According to HSE06, substitutional N on the O site complexed with substitutional N on the O site in m-ZrO$_2$ (charge +2, spin 1, on the O site with 3 Zr at a mean 2.09 Å and the O site with 3 Zr at a mean 2.09 Å, about C1 symmetry, nucleus: Zr with 6 O at 2.07 to 2.26 Å and 1 N at 2.28 Å, 2.28 Å from the atom with the most spin) (remark: the ground state is unsure; the isotropic part is numerically unsure by about 3 MHz; the isotropic part lacks core polarization) has a ⁹¹Zr Fermi contact term A$_{iso}$ of -20.8 MHz.